Calculated properties

Calculations on TlGeTeO<sub>6</sub> (P312, #149) with r²SCAN+rVV10 yield a bulk modulus B of 93 GPa.

With r²SCAN+rVV10, we obtain for BiIn<sub>2</sub>SbS<sub>6</sub> (Pmn2<sub>1</sub>, #31) a formation enthalpy of -0.59 eV per atom.

Calculations on RhPdCu<sub>2</sub>Sn<sub>8</sub>Sb<sub>4</sub> (I4/mmm, #139) with r2SCAN yield a formation enthalpy of -0.01 eV per atom.

Calculations on KSr<sub>2</sub>ThRhZn<sub>3</sub> (P3m1, #156) with r2SCAN yield a shear modulus of 6 GPa and a Young's modulus of 15 GPa.

With r2SCAN, we obtain for PdGe<sub>64</sub> (R-3m, #166) a formation enthalpy of 0.02 eV per atom.

Calculations on W<sub>2</sub>B (I4/mcm, #140) with r2SCAN yield a shear modulus of 171 GPa and a Young's modulus of 442 GPa.

Calculations on Cd<sub>4</sub>Te<sub>3</sub>Se (P-43m, #215) with HSE06 yield a calculated smallest direct band-gap energy E<sub>g</sub>,dir of 1.44 eV.

With the study of adsorption in HSE06+D4 (starting from r²SCAN's structures), we obtain for the (110) surface of Ni<sub>2</sub>GaAl (Fm-3m, #225) a COOH adsorption energy (HSE06+D4) of -1.60 eV, a HCOO adsorption energy (HSE06+D4) of -1.94 eV and an adsorption energy of COOH relative to that of HCOO at the HSE06-D4 level of 0.34 eV.

With r2SCAN, we obtain for the (11-21) surface of Ta2N (P-31m) a workfunction of 4.18 eV.

With r2SCAN, we obtain for NiPd<sub>6</sub>Bi<sub>4</sub>Te<sub>4</sub> (P3m1, #156) (remark: the magnetic order is undecided) a net magnetization of 0.00 μ_B/atom.

Calculations on TlLa15In15RhO48 (P1) with HSE06 yield a formation enthalpy of -2.48 eV per atom.

Calculations on NaZn<sub>3</sub>InTe<sub>5</sub> (P2<sub>1</sub>3, #198) with r²SCAN+rVV10 yield a cell volume per atom of 29.3 A^3/atom.

Calculations on CuMg<sub>2</sub>GaSe<sub>4</sub> (I-42m, #121) with r2SCAN yield a bulk modulus B of 58 GPa.

Calculations on Ca<sub>2</sub>Cd<sub>15</sub>Al<sub>2</sub>Si<sub>6</sub>O<sub>32</sub> (P-1, #2) with HISS yield a calculated bandgap energy E<sub>g</sub> from HISS of 3.79 eV and a calculated difference between the lowest direct and fundamental band gaps (E<sub>dir</sub> − E<sub>g</sub>) in HISS of 0.00 eV.

Calculations on Ir<sub>28</sub>Zn<sub>28</sub>B (P3, #143) with r2SCAN yield a net magnetization of 0.00 μ_B/atom.

With r2SCAN, we obtain for Be<sub>2</sub>GaPN<sub>4</sub> (Pc, #7) a cell volume per atom of 8.6 A^3/atom.

With HSE06+D3, we obtain for TlW<sub>2</sub>SbSe<sub>6</sub> (Pc, #7) a net magnetization of 0.00 μ_B/atom.

Calculations on the (110) surface of AlGeSe4 (I-42m) with r²SCAN+rVV10 yield a surface energy per unit area of 0.15 J m-2.

With r2SCAN, we obtain for BaSi<sub>7</sub>N<sub>10</sub> (P1, #1) a crystallographic density D<sub>x</sub> of 3.90 g cm⁻³, an energy above the convex hull of competing phases of 104 meV per atom and a cohesive energy of 5.83 eV per atom.

Calculations on Cd<sub>16</sub>PdTe<sub>16</sub> (R3m, #160) with r2SCAN yield a formation enthalpy of -0.53 eV per atom.

Calculations on the (001) surface of RbGaC<sub>9</sub>Te<sub>2</sub> (C2/m, #12) with r²SCAN+rVV10 yield a surface energy per unit area of 0.13 J m-2.

Calculations on GdCu<sub>8</sub>Mg<sub>3</sub>VSi<sub>3</sub>Te<sub>4</sub>Se<sub>12</sub> (Pm, #6) with r2SCAN yield a calculated electronic band gap of 0.27 eV.

With r²SCAN+rVV10, we obtain for the (011) surface of NaGaO<sub>2</sub> (Pna2<sub>1</sub>, #33) a surface energy per unit area of 1.37 J m-2.

With r2SCAN, we obtain for KHf<sub>3</sub>Ti<sub>6</sub>Sn<sub>2</sub>Bi<sub>3</sub> (C2/m, #12) a net magnetization of 0.00 μ_B/atom.